First-principles data

GaAlSbAs (Pm, No. 6) / PBEsol / excess enthalpy over a mechanical mixture of R3m GaAlSb2 and R3m GaAlAs2: 32.51 meV/atom